Computed values

Ca3Sc2Os (space group P4/mmm) / r²SCAN+SOC / E_f -0.10 eV atom⁻¹
LaZnPO (space group R-3m, rhombohedral) / HSE03 / me* 0.28 m0
Ti4WV3C4 (space group R3m) / AM05 / DOS within ~0.4 eV of EF 0.865 states/eV per atom
Ag3NbSe2Te2 (space group Cmm2) / HSE / lowest q = 0 optical phonon frequency ν_opt (minus sign if imaginary) 37.59 cm-1
Ac4Se3STe2 (space group Cm, monoclinic) / MACE-MPA-0+D3(BJ) (machine-learned potential) / arithmetic mean of the Voigt and Reuss shear moduli 22.34 GPa / Young's modulus (Voigt–Reuss–Hill average) 59.08 GPa / highest Γ-point phonon frequency of the simulation cell 226.4 cm-1 / ΔH_mix relative to Ac2S2Te (P-3m1) and Ac2Se2Te (P-3m1) 5.900 meV/atom / vt (polycrystal) 1.762 km s⁻¹ / elastic-constant Debye temperature TD 183.1 K
CaLaTeSe (space group R3m, rhombohedral) / r²SCAN / basal-plane ρe-ph at 300 K 51.62 μΩ·cm / phonon resistivity ρph parallel to c at T = 300 K 65.90 μΩ·cm / electron-phonon coupling strength λ 0.466 / electronic MFP λe (T = 300 K) 4.281 nm
CsRbZnSe (space group F-43m, cubic) / PBEsol+D3(BJ) / calculated band gap 1.65 eV
Mg3Zn2Se2Te3 (space group Imm2, orthorhombic), lattice fixed to that of Cd3Zn2Se2Te3 / r²SCAN / lowest q = 0 optical phonon frequency ν_opt (minus sign if imaginary) 39.78 cm-1
barium nickelate (space group P6_3mc, hexagonal), uniaxial strain ε = +2.4% along [1-100] / r²SCAN (remark: doubtful) / elastic strain energy 3.250 meV/atom / uniaxial stress σ (positive in tension) 3.217 GPa
InGa4P5 (space group Imm2, orthorhombic) / PET-OMat-S (machine-learned potential) / E_f -0.37 eV atom⁻¹
LiTeO3F (space group C2/m, monoclinic) / r²SCAN+D3(BJ) / lowest q = 0 optical phonon frequency ν_opt (minus sign if imaginary) 52.89 cm-1
TaCuSe2 (space group P6_3mc, hexagonal) / GGA-PBEsol / atomic volume 18.2 Å³/atom